[DFT-PBEsol] CaInF6 in No. 225: calculated band gap = 0.00 eV
[DD-r²SCANH] MgSiO3 in No. 72, +3.38% shear strain between [001] and [010]: calculated band gap = 8.78 eV [expt.: unstrained MgSiO3 (enstatite, Pbca): band gap = 8.8 eV (300 K, normal-incidence specular reflectance)]